Q: What does r2SCAN give for the (0001) face of MnNi<sub>3</sub> intermetallic [#166] (16.2 Å thick layer)?
A: The WF is 4.60 eV.

Q: What does PBEsol give for Hf4TaN4 [I4/m]?
A: The min. optical phonon freq. at Γ (imag. as negative) is 129.4 cm-1.

Task: estimate the PBEsol result for a neutral Ni vacancy defect in MgNiSi (magnesium nickel silicide) [#139] (30-atom cell, chemical potentials of the pure elements).
Answer: formation energy E<sub>f</sub> 1.28 eV

Task: estimate the HSE06 result for a neutral N vacancy defect in Ti<sub>3</sub>GeN [#63] (supercell size: 30 atoms).
Answer: DOS near E<sub>F</sub> (about ±0.4 eV) 0.451 states/eV per atom

Q: What does HSE06 give for the (100) face of PdZn<sub>3</sub> intermetallic [#139] (3.8 Å thick layer)?
A: The WF is 4.03 eV.

Task: estimate the PBEsol+DMFT result for the (10-10) surface of Cs2LiCrBr6 [P-3m1] (19.3 Å film).
Answer: theoretical E<sub>g</sub> 1.62 eV

Task: estimate the r2SCAN result for the (110) face of Ti<sub>4</sub>NiZn intermetallic [#123] (4.2 Å thick layer).
Answer: theoretical E<sub>g</sub> 0.00 eV

Q: What does HISS give for the (10-10) face of Al (aluminum) [#166] (10.7 Å thick layer)?
A: The DOS near E<sub>F</sub> (about ±0.2 eV) is 0.366 states/eV per atom.

Task: estimate the r2SCAN result for a neutral Ne interstitial in Mg3Pt3In2 [P63/mcm] (32-atom cell).
Answer: displacement d<sub>max</sub> of the most displaced host atom 0.204 Å

Q: What does r2SCAN give for the (010) face of CaYO<sub>2</sub>Cl [#12] (3.9 Å thick layer)?
A: The VBM depth below vacuum is 5.75 eV.

Q: What does r2SCAN give for the (110) face of ZrTi<sub>2</sub>Nb<sub>2</sub>N<sub>5</sub> (zirconium titanium niobium nitride) [#107] (6.5 Å thick layer)?
A: The average nearest-neighbor distance is 2.095 Å, the height difference between the highest and lowest nuclei in the film is 4.654 Å and the closest atom–atom distance is 1.976 Å.

Task: estimate the r2SCAN result for HfZr<sub>4</sub>C<sub>5</sub> (hafnium zirconium carbide) [#139].
Answer: average volume per atom 13.0 A^3/atom

Task: estimate the HSE12 result for substitutional Zn on the Cu site in CaCu<sub>2</sub>O<sub>4</sub> (calcium copper oxide) [#88] (1 out of 8).
Answer: theoretical widest band gap in the vicinity of the Fermi level 1.711 eV, theoretical highest occupied to lowest unoccupied eigenvalue gap 1.711 eV, net spin magnetic moment per cell 1 μB and highest spin moment of any atom 0.203 μB

Task: estimate the TM result for a sheet of Ge2Te3 [R-3m] (2 layers).
Answer: theoretical E<sub>g</sub> 0.00 eV

Task: estimate the HSE06 result for InGa4BAs6 [P-4m2].
Answer: theoretical widest band gap in the vicinity of the Fermi level 0.974 eV and theoretical highest occupied to lowest unoccupied eigenvalue gap 0.974 eV

Q: What does PBEsol give for Sc<sub>3</sub>Cu<sub>3</sub>Se<sub>4</sub>S<sub>2</sub> [#8] (remark: doubtful)?
A: The electron effective mass is 0.64 m_e.

Task: estimate the SevenNet-l3i5 (machine-learned potential) result for a neutral S vacancy in Sc2TeS [R3m] (28-atom cell, from the pure elements).
Answer: formation energy E<sub>f</sub> 4.30 eV

Task: estimate the PBEsol result for HfAl<sub>3</sub> (hafnium trialuminide) [#69].
Answer: DOS near E<sub>F</sub> (about ±0.4 eV) 0.349 states/eV per atom

Q: What does r2SCAN give for a neutral N interstitial defect in Ca<sub>5</sub>Sn<sub>2</sub>Sb (calcium tin antimonide) [#140] (supercell size: 32 atoms)?
A: The DOS near E<sub>F</sub> (about ±0.4 eV) is 0.258 states/eV per atom.

Task: estimate the PBEsol result for a neutral Pb interstitial in PbCo2F6 [P-31m] (27-atom cell).
Answer: displacement d<sub>max</sub> of the most displaced host atom 1.423 Å

Task: estimate the r2SCAN result for substitutional Zn on the Co site (site 1 of 6) in CoPd intermetallic [#156] (doped with 5.56% zinc).
Answer: DOS near E<sub>F</sub> (about ±0.4 eV) 0.874 states/eV per atom, electron spin polarization in an energy window around E<sub>F</sub> -55.39 %, net spin magnetic moment per cell 37.74 μB and highest spin moment of any atom 2.088 μB

Q: What does r2SCAN give for Ag substituting for Pt (next to 6 Al, 2 Ni and 4 Pt) in Pt3NiAl2 [C2/m] (1 in 18)?
A: The unit cell dimension a is 3.905 Å, the b is 11.83 Å, the unit cell dimension c is 3.587 Å, the average of the 12 shortest interatomic distances from the doping site is 2.739 Å and the relative variation of the volume per atom is 0.531 %.

Q: What does HSE06+D3(BJ) give for substitutional I on the Se site (site 2 of 3) in monoclinic arsenic triselenide (1 out of 24)?
A: The theoretical highest occupied to lowest unoccupied eigenvalue gap is 0.932 eV, the net spin magnetic moment per cell is 1 μB and the highest spin moment of any atom is 0.354 μB.

Task: estimate the PBEsol result for the (010) surface of PtNi2Cu3 [Cm] (5.2 Å film).
Answer: average nearest-neighbor distance 2.397 Å, height difference between the highest and lowest nuclei in the film 4.126 Å and closest atom–atom distance 2.247 Å